{"formula": "amorphous phase of In-Ga-Zn-O with 2:1:2 cation stoichiometry", "case": "O atom (bonded to 2 In and 2 Zn at 1.94 to 2.33 Å), defect-free, quenched sample 4", "xc": "r2SCAN meta-GGA", "remark": "such values missed their lab check; a learned potential made the glass", "quadrupole coupling C_Q of ¹⁷O [MHz]": 3.33, "field-gradient asymmetry η": 0.18}
{"formula": "amorphous In-Ga-Zn oxide (In:Ga:Zn = 1:1:2)", "case": "O atom (bonded to 2 Ga and 1 Zn; 2.65 Å from the defect) at an O vacancy holding one H (charge -1; as H on metal; the missing O was bonded to 2 Ga and 1 Zn; nearest metals In at 1.8 Å, Zn at 2.1 Å, Ga at 2.7 Å, In at 3.0 Å and Ga at 3.1 Å)", "xc": "r2SCAN meta-GGA", "remark": "such values missed their lab check; a learned potential made the glass; it may ionize in a larger cell; metals trap two of the electrons, and in HSE06 such forms are almost never as stable as charge +1", "quadrupole coupling C_Q of ¹⁷O [MHz]": -3.70, "field-gradient asymmetry η": 0.48}
{"formula": "amorphous In-Ga-Zn oxide (In:Ga:Zn = 3:1:1)", "case": "O atom (bonded to 3 In and 1 Ga; 2.87 Å from the defect) at an O vacancy holding one H (charge -1; as H on metal; the missing O was bonded to 3 In; nearest metals In at 1.8 Å, In at 1.9 Å, In at 2.1 Å, Ga at 3.5 Å and In at 3.7 Å)", "xc": "HSE06 on r²SCAN geometries", "remark": "such values missed their lab check; a learned potential made the glass; it may ionize in a larger cell; metals trap two of the electrons, and in HSE06 such forms are almost never as stable as charge +1", "quadrupole coupling C_Q of ¹⁷O [MHz]": 2.25}
{"formula": "amorphous phase of In-Ga-Zn-O with 3:2:1 cation stoichiometry", "case": "O atom (bonded to 1 In, 2 Ga and 1 Zn; 3.74 Å from the defect) at an O vacancy holding two H (charge +2; as one H on metal and a hydroxyl; the missing O was bonded to 2 In and 1 Zn; nearest metals In at 1.9 Å, Zn at 2.3 Å, In at 2.6 Å, Ga at 2.9 Å and Ga at 3.3 Å)", "xc": "HSE06 on r²SCAN geometries", "remark": "such values missed their lab check; a learned potential made the glass", "quadrupole coupling C_Q of ¹⁷O [MHz]": 3.66}